interstitial fluorine in amorphous indium zinc oxide (In:Zn = 1:1), at a site where it rests at charge -1 as a fluoride ion, with F bonded to Zn at 2.15 Å, In at 2.17 Å, Zn at 2.29 Å, Zn at 2.42 Å, Fermi level at the conduction band minimum, against ½F2 by r2SCAN meta-GGA (remark: a learned potential made the glass; not checked against measurements; one site in one model) -> defect formation energy, q = -1 -2.79 eV
the reaction Ru(PF3)5(g) + 15/2 H2(g) + 5 NH3(g) → Ru(s) + 5/2 N2(g) + 5 PH3(g) + 15 HF(g) by r²SCAN+rVV10//rev-vdW-DF2 (remark: this method missed its lab check, putting depositions too far uphill) -> electronic energy change of the reaction, ΔE 15.47 eV, ΔG_rxn (200 °C, each gas at 1 bar) 7.77 eV, ΔG_rxn (300 °C, each gas at 1 bar) 6.29 eV, ΔG_rxn (400 °C, each gas at 1 bar) 4.82 eV
amorphous SiO2 with 4.1 OH per nm², surface O atom (bonded to Si, and to Si of the adsorbate; 0.4 Å below the adsorbate-free surface's top heavy atom) beside the adsorbed product of the step O-SiH(NMe2)2* + H2O → O-SiH(NMe2)(OH)* + HNMe2 (earlier: SiH(NMe2)3 binds at O-H and loses NMe2 as HNMe2), coverage 0.69 per nm² by PBEsol ΔSCF on r²SCAN+rVV10 geometries (remark: its lab check passed, but had no case like this; one small patch, and a learned potential made the glass; the surface is metastable, as it has a lower form; the product may have lower forms) -> O 1s XPS binding energy referred to the vacuum level of the surface before adsorption and calibrated to a single measured peak 537.90 eV, XPS chemical shift of O 1s from the substrate component -0.26 eV
a free-standing (001) film of 4 cation layers cut from monoclinic (P21/c) HfO2, bare by r²SCAN+rVV10 (remark: not checked against measurements) -> longitudinal surface stress along the 5.09 Å edge of the surface cell (negative if compressive) 2.99 N/m, surface stress perpendicular to the 5.09 Å cell edge (tensile positive) 4.17 N/m, shear surface stress along the 5.09 Å cell edge (absolute value) 5.77 N/m
pair of neutral Na and Rh atoms in vacuum, lowest electronic state found, head-on collision, by centre-of-mass energy by scalar-relativistic Hartree-Fock (remark: not checked against measurements) -> minimum approach distance at an energy of 1 eV 2.140 Å, minimum approach distance at an energy of 3 eV 1.849 Å, minimum approach distance at an energy of 10 eV 1.522 Å, minimum approach distance at an energy of 30 eV 1.239 Å, minimum approach distance at an energy of 100 eV 0.963 Å, minimum approach distance at an energy of 300 eV 0.715 Å
dissociative (e,2e) reaction of gas-phase As(O)H₂ leading to atomic H and rearranged As(O)H⁺ by ωB97M-V//ωB97X-D3(BJ) (remark: not checked against measurements) -> 0 K thermochemical threshold energy 9.68 eV
O-vacancy center near the dielectric/semiconductor interface of HfO₂/SiO₂/s-Si₀.₇₅Ge₀.₂₅(001) (strained to Si), 0.1 Å into the amorphous SiO2 from interface 1, the upper (001) face of Si0.75Ge0.25 against SiO2, at a site bonded to 2 Si by r2SCAN meta-GGA (remark: one site in one model; the same calculation in HSE06 missed its lab check) -> effective correlation energy U (negative for negative-U behavior), charge state -1 -1.48 eV
a-InGaZnO₄, O vacancy (charge +1; the missing O was bonded to 2 Ga and 1 Zn; nearest metals Ga at 1.7 Å, Zn at 1.9 Å, In at 2.8 Å, Ga at 2.8 Å and In at 3.4 Å) by r2SCAN meta-GGA (remark: not checked against measurements; a learned potential made the glass; this form is never the stable one in HSE06) -> overall ESR hyperfine broadening from In, Ga and H nuclei (standard deviation σ) 59.9 mT, standard deviation of the complete electron paramagnetic resonance line shape from hyperfine coupling to all indium, gallium and hydrogen nuclei but the single largest contributor 18.6 mT, fractional spin participation ratio in a supercell of approximately 170 atoms 0.045